Simulation summary

[DFT-PBEsol] Li5InP (space group P4/mmm), on the lattice of Pd5InP: density of states within about 0.2 eV of the Fermi level = 0.465 states/eV per atom
[revPBE] B2 nickel monoaluminide (space group #221): density of states within about 0.2 eV of the Fermi level = 0.434 states/eV per atom, mean Fermi velocity = 6.804 10⁵ m/s, energy relative to the Amm2 structure = -190.3 meV/atom
[LDA (VWN)] ZrTa4C5 (space group #166): density of states within about 0.2 eV of the Fermi level = 0.283 states/eV per atom
[DFT-PBE] Cd7Ge (space group #123): density of states within about 0.2 eV of the Fermi level = 0.394 states/eV per atom